We ran PBE0 on Sr_{Hf}-Ti_{Hf} in monoclinic hafnium oxide and found that its (3-/2-) level relative to the valence band maximum is 4.80 eV.